Simulation summary

| Crystal | Space group | Case | Theory | Remark | Result |
|---|---|---|---|---|---|
| a-Si3N4 slab terminated by NH2 (4.3 nm⁻²) and NH (4.3 nm⁻²) | - | reaction APTES → C9H22NO3Si* + H* (by N-H scission, opening one of the surface's Si-N bonds; APTES = (3-aminopropyl)triethoxysilane), supercell area of 1.16 nm² | ωB97M-V//r2SCAN+rVV10 | r2SCAN+rVV10 missed its lab check on barriers; crowded by its periodic images; its edge-sharing tetrahedra may be unusually reactive; one patch of a glass that a learned potential made; the slab has a lower form | E_a from the adsorbed state 1.53 eV; energy of the transition state with respect to the separated reactants 0.11 eV |
| the gas-phase dissociative electron attachment e⁻ + SeO2F2 → SeOF2 + O⁻ | - | - | CCSD(T)//ωB97X-D3(BJ) | not checked against measurements | thermodynamic threshold energy at 0 K 0.84 eV |
| bare Cu(111) surface | - | reaction Ru(EtCp)2 → C14H17Ru* + H* (by C-H scission; Ru(EtCp)2 = bis(ethylcyclopentadienyl)ruthenium) at a full inhibitor layer of hexanethiol (bound by HexSH → C6H13S* + ½ H2; 6.1 per nm²), less one molecule per cell,, supercell area of 1.48 nm² | r2SCAN+rVV10 | not checked against measurements; a higher saddle may lie on the way; an unconfirmed saddle; the inhibitors move aside, over an unknown barrier | energy of the transition state with respect to the separated reactants 2.19 eV; E_a from the adsorbed state 2.86 eV; shift of the transition-state energy by the inhibitor, inhibited less uninhibited surface, each at its best site 2.24 eV |
| transition state 1 in the aqueous-phase Si–O scission of the SiO2 model cluster Si(OH)3-OSi(OH)3 by H3PO4 | - | 3 further explicit waters, etchant at 1 mol/L, associative path; at this point: Si-O forms | ωB97M-V/SMD//B3LYP-D4 | - | Si-O WBO (bond to leaving group) 0.70; q_IAO(central Si) 1.92 e; IAO charge on the leaving O -1.01 e; WBI(Si–O, forming) 0.21 |
| an isolated pair of neutral Al and Sn atoms | - | lowest electronic state found | scalar-relativistic r2SCAN | - | energy of the HOMO with the atoms 1.2 Å apart -5.91 eV; energy of the HOMO with the atoms 1.3 Å apart -5.74 eV; energy of the HOMO with the atoms 1.4 Å apart -5.57 eV; energy of the HOMO with the atoms 1.5 Å apart -5.40 eV; energy of the HOMO with the atoms 1.6 Å apart -5.22 eV; energy of the HOMO with the atoms 1.8 Å apart -4.88 eV |
| interstitial Cl in amorphous In-Ga-Zn oxide (In:Ga:Zn = 1:1:2) | - | at a site where it rests at charge -1 as a chloride ion, with Cl bonded to Zn at 2.29 Å, Zn at 2.46 Å, Fermi level at the conduction band minimum, against ½Cl2 | HSE06 hybrid DFT | a learned potential made the glass; not checked against measurements; one site in one model | formation energy in charge state -1 -0.81 eV |
| methylated amorphous SiO2 (a model of SiOCH), with 2.8 Si-CH3 and 1.4 OH per nm² | - | reaction Ru(tmm)(CO)3 → Ru(tmm)(CO)2* + CO (Ru(tmm)(CO)3 = tricarbonyl(trimethylenemethane)ruthenium) at a full inhibitor layer of (dimethylamino)dimethyl(3,3,3-trifluoropropyl)silane (bound by SiMe2(C2H4CF3)(NMe2) + H* → SiC5H10F3* + C2H7N; 0.7 per nm²), 1.45 nm² cell, gas at 10 Pa | transition-state theory on r2SCAN+rVV10 | not checked against measurements; one patch of a glass that a learned potential made; the slab may have a lower form; with estimated vibrations | log10(r_net / s⁻¹) per site at 150 °C, competing reactions neglected -17.5; log10(r_net / s⁻¹) per site at 250 °C, competing reactions neglected -14.3; log10(r_net / s⁻¹) per site at 350 °C, competing reactions neglected -12.1 |
| gaseous VHCl3 | - | - | PBE0-D3(BJ) | - | R(V-H), central atom-ligand 1.588 angstrom; min. d(V-Cl) (central atom–ligand) 2.110 angstrom; upper end of the range of central V to ligand Cl distances 2.130 angstrom; partial charge on the central V from IAO population analysis 1.11 e; atoms-in-molecules (AIM) charge of the central V atom 1.77 e |
| H_i defect in amorphous In-Ga oxide, cation ratio In:Ga = 1:5 | - | number of atoms: 180, sample index: 6 | HSE06 + transition-state theory with r2SCAN prefactors | a learned potential made the glass; the activation energy is too high, to judge by measurements | defect diffusivity at 100 °C in charge state +1, as log10(D in cm²/s) -22.1; defect diffusivity at 200 °C in charge state +1, as log10(D in cm²/s) -17.8; defect diffusivity at 300 °C in charge state +1, as log10(D in cm²/s) -14.9; defect diffusivity at 400 °C in charge state +1, as log10(D in cm²/s) -12.9 |
| Al3O3N with an amorphous structure | - | one He atom | transition-state theory on r2SCAN on r2SCAN+rVV10 geometries | not checked against measurements; a learned potential made the glass; uncertain by an order of magnitude or more; a real film may be far more permeable | log10 of the permeability coefficient in mol/(m·s·Pa) at infinite dilution and 25 °C, median over 5 simulation cells -47.3; log10 of the permeability coefficient in mol/(m·s·Pa) at infinite dilution and 200 °C, median over 5 simulation cells -34.8; log10 of the permeability coefficient in mol/(m·s·Pa) at infinite dilution and 400 °C, median over 5 simulation cells -28.5 |
| 2H-WSe2 | P63/mmc | Au on W's site | G0W0 from r2SCAN + r2SCAN+rVV10 relaxation energies | spin-orbit coupling matters here, and is left out; less sure for a partly filled d or f shell; a charge may not be stable; not converged with the cell's size; not checked against measurements | E(-2/-1) - E_VBM 1.24 eV |
| gas-phase ligand exchange Pt(acac)2 + Al(CH3)3 → Pt(acac)(CH3) + Al(acac)(CH3)2 | - | acac: acetylacetonate | PBE0-D3(BJ)//ωB97X-D3(BJ) | not checked against measurements | Δ_rH(298 K) -48.4 kJ/mol |
| stack of MoS2, MoS2 and WS2 (bottom to top) in AbA BcB CaC stacking | - | stacking listed bottom to top, anions in uppercase, layers strained to a common in-plane lattice constant | optB86b-vdW | not checked against measurements | valence band maximum with respect to the top-surface vacuum level -5.543 eV; conduction band minimum relative to the top vacuum level -4.459 eV |
| NO(a) → N(a) + O(a) dissociation step on the Ni(111) facet | - | - | RPBE//rev-vdW-DF2 | not checked against measurements | reaction energy E_rxn, non-interacting separate adsorbates -0.76 eV |
| TaSi2 | P6222 | antisite disorder, long-range order parameter 0.50, where 1 is ordered and 0 random | r2SCAN on PBEsol geometries | the lattice partly rebuilt itself on relaxing; a cell changed shape, which a film might not allow | electronic density of states at the Fermi energy, N(E_F) 0.38 states/(eV atom); per-atom energy increase over the pristine crystal 0.395 eV atom⁻¹ |
| reaction CoH(tmeda)Cl* → Co(tmeda)Cl* + H* on Al/Co-terminated CoAl(110) | - | tmeda: tetramethylethylenediamine | r2SCAN+rVV10//rev-vdW-DF2 | the same calculation in rev-vdW-DF2 missed its lab check; the energy of spin polarization is rev-vdW-DF2's; the program warned about an electronic state; may be too high, as its change with spin is borrowed; the slab's lower magnetic state isn't used | forward activation barrier from the adsorbed reactant 0.25 eV |